DFT results

Formula, Symmetry, Functional, Average volume per atom [Å³ per atom]
GaTa, Cmmm, PBE, 16.8